Simulation summary

With GFN1-xTB (tight binding), we obtain for cubic Ga8P7As [F-43m, No. 216] ((111) biaxial strain, ε = +2.25%) a strain-induced change in total energy of 9.863 meV/atom and an average in-plane stress (σ_xx + σ_yy)/2 (tensile > 0) of 3.001 GPa.
Calculations on tetragonal LiOH [P4/nmm, No. 129] (uniaxial strain ∥ [100]: +0.75%) with MACE-MPA-0+D3(BJ) (machine-learned potential) yield a strain-induced change in total energy of 0.073 meV/atom and a σ_uniaxial (tensile > 0) of 0.362 GPa.
Calculations on Cd2TiSiO6 [Fm-3m] with DFT-r2SCAN yield a m_h* (harmonic average over directions) of 1.380 m0.
Calculations on cubic InHf3N4 [Pm-3m, No. 221] with SevenNet-l3i5 (machine-learned potential) yield an E_f of -1.18 eV per atom.
With DFT-PBE, we obtain for orthorhombic CuV2Si4 [Cmcm, No. 63] a volume per atom of 13.0 Å^3/atom.
With PW91, we obtain for monoclinic NiFe3P4 [Pm, No. 6] a DOS within ~0.2 eV of E_F of 0.364 states/eV per atom.
Calculations on a 2D sheet of SnGeSSe (uniaxially strained by +2% along a shortest lattice vector, transverse dimensions unchanged) with PET-OMat-S (machine-learned potential) yield a strain-induced change in total energy of 1.963 meV/atom and a σ_2D (uniaxial, tensile positive) of 1.398 N/m.
Calculations on rhombohedral AlZr5SiC3 [R3m, No. 160] with SevenNet-l3i5 (machine-learned potential) yield a Hill shear modulus of 82.06 GPa, a VRH-averaged elastic modulus E of 207.0 GPa, a c11 of 257.4 GPa, a c12 of 91.88 GPa, a c13 of 96.73 GPa and a c33 of 217.2 GPa.